Calculated properties

r2SCAN run on O vacancy in the interface region of SiO₂ on relaxed Si₀.₅Ge₀.₅(001), site in the amorphous SiO₂ film, 3.1 Å off interface 1, CN = 2 (Si) (remark: one site in one model; one charge is only metastable; not converged with the cell's size; the same calculation in HSE06 missed its lab check) finished: +2/+1 trap level above the Si₀.₅Ge₀.₅ valence band edge = -0.92 eV, +2/0 trap level above the Si₀.₅Ge₀.₅ valence band edge = -1.85 eV